DFT results

ωB97X-D3(BJ) run on gaseous SnCl2(OEt)⁻, singlet, anion of: dichloro(ethoxo)tin finished: vibrational zero-point energy = 1.951 eV
PBEsol on HSE06 geometries run on monoclinic HfO2 [P21/c], nitrogen in an interstitial position neighboring hydrogen in an interstitial position (N_{i}–H_{i}), charge +1, spin 1/2, about C1 symmetry, nucleus: O with 4 Hf at 2.15 to 2.27 Å, 2.58 Å from the atom with the most spin (remark: this charge is never the stable one) finished: isotropic ¹⁷O hyperfine constant A_iso = -14.4 MHz, anisotropic part b of the ¹⁷O hyperfine interaction (A∥ = a_iso + 2b) = -7.23 MHz, ¹⁷O quadrupole coupling constant = -0.69 MHz, local spin population from Voronoi analysis = 0.045 electrons
r2SCAN+rVV10 run on Si0.5Ge0.5(100)-(2×1), with one Cl on each dimer atom, etch step (*Si)SiCl3 + Cl(g) → *Si• + SiCl4(g) (Cl• breaking the last Si-Si back bond; once the site has reacted with 2 Cl2), 1.22 nm² surface cell (remark: includes the strain of a crowded layer; one random arrangement of the alloy; other bonds change too; without the halogen atom's spin-orbit coupling) finished: zero-point energy correction to the reaction energy, from separated reactants to separated products = 0.02 eV
HSE06 run on O vacancy near the interface in HfO2/SiO2/Si(001), 0.1 Å into the amorphous HfO2 from interface 2, the first interface of SiO2 with HfO2, at a site bonded to 2 Hf + 1 Si (remark: one site in one model; one charge is only metastable; the glass itself may hold the carrier; the defect moves or rebonds away from this site; includes a wider rearrangement of the stack; not converged with the cell's size; a lower structure may be missing; this method missed its lab check) finished: ε(+2/+1) − E_VBM, Si = 2.10 eV, E_CBM(Si) − ε(+2/+1) = -0.98 eV, Et − Ev (+2/+1), a-SiO2 = 5.61 eV, thermodynamic transition level (+2/+1), energy below the conduction band minimum of amorphous SiO2 = 1.86 eV, Et − Ev (+2/+1), a-HfO2 = 5.30 eV, thermodynamic transition level (+2/+1), energy below the conduction band minimum of amorphous HfO2 = 0.25 eV
PBEsol on r2SCAN+rVV10 geometries run on 4-formula-unit SrTiO3 perovskite supercell with 1 Na substituted for Sr and 1 F for O, most favorable arrangement found, cell and ions relaxed, space group Cm (No. 8), referred to pseudo-cubic axes a ≤ b ≤ c (remark: this method missed its lab check) finished: a-axis high-frequency permittivity ε∞ = 5.79, clamped-ion permittivity along the b axis = 5.40, optical permittivity ε∞ along c = 5.76
transition-state theory on optB88-vdW//r2SCAN+rVV10 run on Si(100)-2×1:H, with a single H on every dimer atom, MoCl5 adsorbed, 1.18 nm² supercell, gas pressure 10 Pa (remark: not checked against measurements) finished: log10 θ_mol,eq (fractional, non-reactive) at 250 °C = -4.8
r2SCAN+rVV10 run on clean wurtzite ZnO(10-10) surface, reaction Zn(hfac)* + Hhfac(g) → Zn(hfac)2* + H* (on O) at a top Zn atom (originally bonded to 3 O), 1.34 nm² surface cell (remark: not checked against measurements; a state may be metastable; crowded by its periodic images) finished: reaction energy of the ligand's uptake = -1.81 eV
r2SCAN+rVV10 run on one Rh atom on free-standing graphene with a four-atom hole (one C and its three neighbours) whose 6 rim atoms each carry one H, at the transition state for passing through finished: sheet distortion energy (E_dist) = 1.51 eV
ωB97M-V//ωB97X-D3(BJ) run on gas-phase electron–TiH2F collision process yielding the TiHF⁺ fragment ion, a neutral H atom and 2 free electrons (remark: not checked against measurements; an electronic state is unsure) finished: reaction threshold energy from thermochemistry at 0 K = 10.28 eV
HSE06 on r2SCAN geometries run on amorphous GaZnO_x (Ga/Zn = 1/1), O atom (bonded to 1 Ga and 2 Zn; 3.19 Å from the defect) at interstitial H (charge +1; as a hydroxyl; nearest metals Zn at 2.4 Å, Zn at 2.4 Å, Zn at 2.5 Å, Ga at 2.6 Å and Ga at 2.7 Å) (remark: such values missed their lab check; a learned potential made the glass; includes a lasting rearrangement of the glass) finished: ¹⁷O QCC (C_Q) = 5.73 MHz
harmonic transition-state theory on optB88-vdW//rev-vdW-DF2 run on Ni adatom formation via Ni(CH3N(CH3)CHCH(CH3)O)* → Ni* + CH3N(CH3)CHCH(CH3)O* on the Si-terminated (111) face of NiSi2 (remark: the same calculation in rev-vdW-DF2 missed its lab check on barriers) finished: decadic logarithm of the forward rate coefficient in s⁻¹ at 200 °C = 8.1, decadic logarithm of the forward rate coefficient in s⁻¹ at 300 °C = 9.2, decadic logarithm of the forward rate coefficient in s⁻¹ at 400 °C = 10.0, log10(k_rev/s⁻¹) at 300 °C, per site at unit coverages = 10.4
r2SCAN+rVV10 run on Cu3Pt surface alloy on Cu(111), confined to the top layer (remark: the added element's arrangement is assumed) finished: work function = 5.14 eV
rev-vdW-DF2 run on the reaction MoO(NH2)* → MoO* + NH2* on Mo/N-terminated β-Mo2N(001) finished: TS Mo···N distance (bond cleavage) = 2.98 Å, ν_imag of the transition state (magnitude, slab frozen) = 176 cm-1, net Bader charge of the adsorbate at the transition state = -0.87 e, zero-point vibrational energy correction to the forward reaction barrier = -0.03 eV
r2SCAN+rVV10 run on a-SiO2 with a surface OH coverage of 4.1 per nm², bis(tert-butylimido)bis(dimethylamido)molybdenum adsorbed on a full inhibitor layer of (dimethylamino)trimethylsilane (bound by SiMe3(NMe2) + H* → SiC3H9* + C2H7N; 2.8 per nm²), less one molecule per cell,, 1.45 nm² supercell (remark: not checked against measurements; one patch of a glass that a learned potential made; the slab has a lower form) finished: adsorption energy for molecular (undissociated) adsorption, negative if favorable = -0.75 eV
r2SCAN run on interfacial Zn in the Rh(111)/Ti-TiN(111) coincidence interface (Ti-terminated TiN), one solute per 1.00 nm² of interface, lattice-matched at 16:13 surface cells with a 13.9° twist, mismatch strain of -0.4% and -0.4% taken up by TiN (remark: not checked against measurements; an idealized interface, with no sites tried inside the TiN; the conductor would break within itself first) finished: solute segregation energy to the free Rh fracture surface relative to a substitutional site in bulk Rh (negative if bound) = -0.60 eV
r2SCAN+rVV10 run on pristine Mo(110), inhibitor layer of bis(dimethylamino)dimethylsilane (bound by SiMe2(NMe2)2 → SiC6H17N2* + ½ H2), 1.54 nm² supercell (remark: this method missed its lab check on layers' densities and losses) finished: differential adsorption reaction energy per molecule, 0 → 0.7 molecules/nm² (negative = exothermic) = -2.08 eV, differential adsorption reaction energy per molecule, 0.7 → 1.3 molecules/nm² (negative = exothermic) = -1.49 eV